According to r2SCAN meta-GGA, Ru-99 Moessbauer spectrometry of tetragonal Sr10RhRu4O20 (No. 87) has a Ru isomer shift relative to Ru metal of -0.22 mm/s, a Ru quadrupole interaction eQV_zz of 0.39 mm/s, an EFG tensor eigenvalue Vzz for Ru of 4.97 ×10²¹ V/m² and a quadrupole asymmetry parameter for ruthenium of 0.18.
At the r2SCAN meta-GGA level, Y2AgZnAs2O2 (P-4m2) shows a wavelength of the reflectance dip of 620 nm and a reflectance at the dip of 11 %.
At the r2SCAN+U level, triclinic CrP4O11 (No. 2) shows a heat of formation of -2.30 eV/atom.
According to r2SCAN meta-GGA, Ba2Cu2Zn3 (C2/m) has an unscreened Drude plasma frequency ħω_p of 3.86 eV, a minimum unscreened ħω_p over polarizations of 3.20 eV, an energy of the lowest plasmon mode of 9.42 eV, a LSPR quality factor −ε′/ε″ (λ = 633 nm) of 0.54, an αs (opaque sample) of 36 % and a VLT (10 nm film) of 32 %.
According to r2SCAN meta-GGA, Sr2CuRuO6 (I4/m) has an average spin moment per Cu atom including induced moments of 1.04 Bohr magnetons and an average spin moment per Ru atom including induced moments of 2.03 Bohr magnetons.
At the r2SCAN meta-GGA level, BaSrY4O8 (Pmc21) shows a theoretical bandgap energy of 4.00 eV.
At the r2SCAN meta-GGA level, Dy2Ti2O7 (Fd-3m) shows an energy separation between the two highest valence bands of 0.00 eV.
According to r2SCAN+rVV10, monoclinic Tl3Sc2SbSe6 (No. 12) has a number of electrons in occupied 6s states per Tl atom of 1.9, a normalized first moment of the occupied Tl 6s projected density of states about the VBM of -5.25 eV, a number of electrons in occupied 6p states per Tl atom of 1.0, a number of electrons in occupied 3d states per Sc atom of 1.6, a number of electrons in occupied 5s states per Sb atom of 1.9 and a normalized first moment of the occupied Sb 5s projected density of states about the VBM of -8.65 eV.
According to r2SCAN meta-GGA, NaLi5Sn4 (R3m) has an optical absorption per unit volume of a small spherical particle in water between 400 and 700 nm of 12 μm²/μm³ and an optical absorption per unit volume of a small spherical particle in water between 700 and 1350 nm of 8.7 μm²/μm³.
According to r2SCAN meta-GGA, monoclinic Sc4GaSe2S (No. 10) has an average volume per atom of 20.0 Å³/atom.
According to r2SCAN+rVV10, hexagonal CsGdSeS (No. 187) has an electron effective mass m* of 0.57 m_e.
According to r2SCAN+rVV10, orthorhombic CaY4Bi5 (No. 71) has an EFG tensor eigenvalue Vzz for Ca of -0.73 ×10²¹ V/m², a quadrupole asymmetry parameter for calcium of 0.09, a magnitude of e²qQ/h at the Ca site of 0.717 MHz and a Ca NQR frequency ν_NQR (highest line) of 0.154 MHz.